amorphous multicomponent oxide with In, Ga and Zn cations in a mole ratio of 1:3:6, O atom (bonded to 1 Ga and 3 Zn; 3.99 Å from the defect) at interstitial H (charge -1; as a hydroxyl; nearest metals Ga at 2.4 Å, Zn at 2.6 Å, In at 2.7 Å, In at 2.7 Å and Zn at 3.0 Å); r2SCAN (remark: such values missed their lab check; a learned potential made the glass; metals trap two of the electrons, and in HSE06 such forms are almost never as stable as charge +1); electric quadrupole coupling constant C_Q of the O-17 nucleus: -1.45 MHz; EFG asymmetry parameter η: 0.77
gas-phase oxidative addition Ru(C2H5)Cp(CO) + SiH2Cl2 → RuH(SiHCl2)(C2H5)Cp(CO); ωB97X-D3(BJ) (remark: the bond is only partly broken in the product); Ru Hirshfeld charge (product): 0.31 e
wurtzite aluminum nitride, H substituting for N (H$_{N}$), charge state +2, free-carrier scattering neglected, defect concentration 1 × 10²⁰ cm⁻³, directionally averaged; PBEsol (partly with r²SCAN force constants) + T-matrix and Boltzmann transport (remark: the same calculation in r2SCAN missed its lab check on dopants that give free carriers); lattice thermal conductivity at 300 K with defect scattering from the mass difference only: 294 W m-1 K-1
the first transition state in the aqueous cleavage of the Si-N bond of Si(NH2)3-NHSi(CH3)3 (a cluster model of SiCN) by acid hydrolysis with H3O⁺, 3 further explicit waters, etchant at 1 mol/L, associative path; at this point: Si-O forms; ωB97M-V/SMD//B3LYP-D4; Wiberg bond order between the central Si and the leaving N: 0.80; IAO partial charge of the central Si: 1.72 e; IAO charge on the leaving N: -1.18 e; WBI(Si–O, forming): 0.22
the gas-phase ion-pair formation e⁻ + NbF2Cl2 → NbF2Cl⁺ + Cl⁻ + e⁻; B2GP-PLYP-D3(BJ)//ωB97X-D3(BJ) (remark: not checked against measurements); thermochemical threshold at 0 K: 8.89 eV
4H-silicon carbide (P6$_{3}$mc, #186), Cu substituting for Si (Cu$_{Si}$), 4H polytype, charge +1, spin 1, on the hexagonal site of Si, about C1 symmetry, nucleus: Si with 4 C at 1.88 to 1.89 Å, 1.88 Å from the atom with the most spin; PBEsol on HSE06 geometries; Voronoi spin population of the atom: 0.010 electrons
Os (P63/mmc), free-standing 0.44 nm diameter [2-1-10] nanowire, 3 atoms per repeat, 300 K, current along the wire; r2SCAN (remark: not checked against measurements; magnetic here, unlike the bulk, perhaps spuriously; another spin state competes); ballistic conductance G$_{b}$: 1.62 G₀; ballistic conductance normalised to cross-sectional area: 0.818 ×10¹⁵ S/m²; ratio of ballistic conductance per cross-sectional area to that of the bulk: 0.697; CRTA conductivity divided by the bulk value at identical τ: 0.435; majority-spin ballistic conductance fraction G$_{maj}$/(G$_{maj}$ + G$_{min}$): 54 %
gas-phase reaction CoCp(C2Me2)(CO) → CoCp(CO) + butyne, C2Me2: 2-butyne, butyne: 2-butyne; a collision-limit estimate on r²SCAN-D4//PBE0-D3(BJ) (remark: not checked against measurements); upper bound on log10(k∞/s⁻¹) at 200 °C: 5.6; upper bound on log10(k∞/s⁻¹) at 300 °C: 8.1; upper bound on log10(k∞/s⁻¹) at 400 °C: 9.7
hydrogenated amorphous silicon, with 10% H (modelled as H12Si108), one CH4 molecule, at one cell's bottleneck, in a ring of 11 Si atoms, centred 0.84 Å from the nearest atom of the undisturbed glass, closest contact H to H 1.86 Å; r²SCAN+rVV10 (remark: a learned potential made the glass); length of the jump through the saddle point: 6.4 Å; net displacement of the most displaced host atom in the barrier-crossing event: 2.0 Å; diffusion barrier of that individual hop from its less stable site, with coarser settings: 1.32 eV; barrier height of that single hop above the lower of its two minima, at coarser numerical settings: 2.71 eV
the gas-phase ion-pair formation e⁻ + SiMe2Ph → SiMePh⁺ + CH3⁻ + e⁻; r²SCAN-D4//ωB97X-D3(BJ) (remark: not checked against measurements); thermochemical threshold at 0 K: 10.01 eV
Nb(110) whose terrace holds 3.3 Cl atoms per nm², etch step *NbCl2 + *Cl → NbCl3(g) (the Nb is an adatom, and takes Cl from the terrace), 1.23 nm² supercell; r²SCAN+rVV10; zero-point correction to the activation barrier: -0.02 eV
HF-promoted Si–N hydrolysis of the silicon nitride model cluster Si(OH)$_{3}$-N(SiH$_{3}$)$_{2}$ in water, microsolvated by 3 extra waters, 1 mol/L etchant, associative route; PBE0-D3(BJ)/SMD//B3LYP-D4 (remark: this method missed its lab check; in ωB97M-V/SMD it lies below a neighboring minimum, so is no barrier from that side); Gibbs free energy of TS2 (Si–N bond cleavage with H transfer) relative to the separated reactants at 25 °C: 57.4 kJ/mol